Simulation summary

At the r2SCAN+rVV10 level, GaTeSe2 (space group P1) shows an average Bader charge of Ga of 0.95 e, an average Bader charge of Te of 0.22 e and an average Bader charge of Se of -0.59 e.

According to r²SCAN, CaZr(PO4)2 (space group No. 62) has an average Bader charge of Ca of 1.67 e, an average Bader charge of Zr of 2.81 e, an average Bader charge of P of 3.89 e and an average Bader charge of O of -1.53 e.

At the r²SCAN level, CuTi3S6 (space group R-3) shows an average Bader charge of Cu of 0.69 e, an average Bader charge of Ti of 1.80 e and an average Bader charge of S of -1.01 e.

At the r²SCAN level, MnRhGe (space group No. 62) shows an average Bader charge of Mn of 0.87 e, an average Bader charge of Rh of -0.79 e and an average Bader charge of Ge of -0.07 e.

At the r²SCAN level, Au4Zn5Al (space group C2/m) shows an average Bader charge of Au of -0.98 e, an average Bader charge of Zn of 0.44 e and an average Bader charge of Al of 1.73 e.

According to r²SCAN, HgP2 (space group No. 33) has an average Bader charge of Hg of 0.24 e and an average Bader charge of P of -0.12 e.

At the r2SCAN+U level, Eu2NbVO6 (space group No. 14) shows an average Bader charge of Eu of 1.77 e, an average Bader charge of Nb of 2.75 e, an average Bader charge of V of 1.80 e and an average Bader charge of O of -1.35 e.

At the r²SCAN level, CuPS3 (space group P42/mnm) shows an average Bader charge of Cu of 0.56 e, an average Bader charge of P of 1.42 e and an average Bader charge of S of -0.66 e.

According to r2SCAN+rVV10, SrTeSe2 (space group No. 31) has an average Bader charge of Sr of 1.51 e, an average Bader charge of Te of 0.27 e and an average Bader charge of Se of -0.89 e.

At the r²SCAN level, LaAuZn2Ge (space group No. 44) shows an average Bader charge of La of 1.56 e, an average Bader charge of Au of -0.97 e, an average Bader charge of Zn of 0.01 e and an average Bader charge of Ge of -0.60 e.

According to r²SCAN, Sc2MnFeGe2 (space group Ibam) has an average Bader charge of Sc of 1.53 e, an average Bader charge of Mn of 0.28 e, an average Bader charge of Fe of -0.03 e and an average Bader charge of Ge of -1.65 e.

At the r²SCAN level, CaMg2Zn (space group Cmcm) shows an average Bader charge of Ca of 1.30 e, an average Bader charge of Mg of 0.77 e and an average Bader charge of Zn of -2.85 e.

According to r2SCAN+rVV10, La5Au2O2 (space group No. 69) has an average Bader charge of La of 1.41 e, an average Bader charge of Au of -2.09 e and an average Bader charge of O of -1.44 e.

According to r²SCAN, YSn5 (space group No. 59) has an average Bader charge of Y of 1.53 e and an average Bader charge of Sn of -0.31 e.

At the r2SCAN+rVV10 level, LaPdBi2 (space group P4/nmm) shows an average Bader charge of La of 1.49 e, an average Bader charge of Pd of -0.64 e and an average Bader charge of Bi of -0.43 e.

According to r²SCAN, K2CdSn (space group No. 63) has an average Bader charge of K of 0.73 e, an average Bader charge of Cd of -0.32 e and an average Bader charge of Sn of -1.15 e.

According to r²SCAN, K3AlO3 (space group No. 12) has an average Bader charge of K of 0.82 e, an average Bader charge of Al of 2.52 e and an average Bader charge of O of -1.66 e.

According to r²SCAN, Li2CdGe (space group No. 225) has an average Bader charge of Li of 0.85 e, an average Bader charge of Cd of -0.34 e and an average Bader charge of Ge of -1.36 e.

According to r²SCAN, Sc4Co3Zn (space group No. 123) has an average Bader charge of Sc of 1.44 e, an average Bader charge of Co of -1.48 e and an average Bader charge of Zn of -1.29 e.

At the r²SCAN level, ZrRu4Zn2Ge (space group No. 123) shows an average Bader charge of Zr of 1.61 e, an average Bader charge of Ru of -0.58 e, an average Bader charge of Zn of 0.26 e and an average Bader charge of Ge of 0.21 e.

According to r²SCAN, MgCuAuIn (space group No. 216) has an average Bader charge of Mg of 1.62 e, an average Bader charge of Cu of -0.41 e, an average Bader charge of Au of -1.50 e and an average Bader charge of In of 0.30 e.

According to r²SCAN, SrMgAg2Al2 (space group No. 164) has an average Bader charge of Sr of 1.40 e, an average Bader charge of Mg of 1.57 e, an average Bader charge of Ag of -1.93 e and an average Bader charge of Al of 0.45 e.

At the r²SCAN level, Hf2AuB2 (space group No. 65) shows an average Bader charge of Hf of 1.71 e, an average Bader charge of Au of -1.29 e and an average Bader charge of B of -1.07 e.

At the r²SCAN level, Sr4Au5Zn2 (space group P2/m) shows an average Bader charge of Sr of 1.42 e, an average Bader charge of Au of -1.05 e and an average Bader charge of Zn of -0.20 e.

According to r²SCAN, Sc6Ru2Al (space group No. 71) has an average Bader charge of Sc of 1.24 e, an average Bader charge of Ru of -2.72 e and an average Bader charge of Al of -1.97 e.

According to r²SCAN, RhPd (space group P3m1) has an average Bader charge of Rh of 0.04 e and an average Bader charge of Pd of -0.04 e.

At the r²SCAN level, La5Si3 (space group No. 193) shows an average Bader charge of La of 1.19 e and an average Bader charge of Si of -1.96 e.

According to r2SCAN+U, RbUV2O8 (space group No. 164) has an average Bader charge of Rb of 0.91 e, an average Bader charge of U of 2.97 e, an average Bader charge of V of 2.29 e and an average Bader charge of O of -1.06 e.

According to r2SCAN+rVV10, C14H15IO4S (space group No. 2) has an average Bader charge of C of 0.17 e, an average Bader charge of H of 0.07 e, an average Bader charge of O of -1.22 e, an average Bader charge of S of 1.38 e and an average Bader charge of I of 0.10 e.

At the r2SCAN+rVV10 level, Sm2Te5 (space group Cmcm) shows an average Bader charge of Sm of 1.71 e and an average Bader charge of Te of -0.68 e.

According to r²SCAN, Hf3TiN (space group No. 12) has an average Bader charge of Hf of 0.39 e, an average Bader charge of Ti of 0.83 e and an average Bader charge of N of -1.98 e.

At the r2SCAN+U+rVV10 level, CsHgCo2Br8 (space group No. 148) shows an average Bader charge of Cs of 0.86 e, an average Bader charge of Hg of 0.80 e, an average Bader charge of Co of 1.09 e and an average Bader charge of Br of -0.48 e.